DFT results

When dicopper antimonide (Cu₂Sb) (space group #12) is calculated with r2SCAN+rVV10, the real dielectric function ε1(633 nm) is -13 and the imaginary dielectric function ε2(633 nm) is 19.
When YSb2 (space group Pnma) is calculated with r2SCAN+rVV10, the real dielectric function ε1(633 nm) is 11 and the imaginary dielectric function ε2(633 nm) is 21.
We ran DFT-r2SCAN on Nb₂Pt₉Ag (space group #123) and found that its real dielectric function ε1(633 nm) is 5.0 and its imaginary dielectric function ε2(633 nm) is 38.
We ran DFT-r2SCAN on ScHfFeCo (space group #99) and found that its real dielectric function ε1(633 nm) is 7.1 and its imaginary dielectric function ε2(633 nm) is 20.
When DyMn₂Si₂ (space group #139) is calculated with DFT-r2SCAN, the real dielectric function ε1(633 nm) is 3.1 and the imaginary dielectric function ε2(633 nm) is 17.
When BaPd₃Al₂ (space group #191) is calculated with DFT-r2SCAN, the real dielectric function ε1(633 nm) is -9.5 and the imaginary dielectric function ε2(633 nm) is 12.
When InZr4Se8 (space group R-3m) is calculated with r2SCAN+rVV10, the real dielectric function ε1(633 nm) is 11 and the imaginary dielectric function ε2(633 nm) is 8.3.
When Sc₂ZrRh₃ (space group #123) is calculated with DFT-r2SCAN, the real dielectric function ε1(633 nm) is -3.4 and the imaginary dielectric function ε2(633 nm) is 12.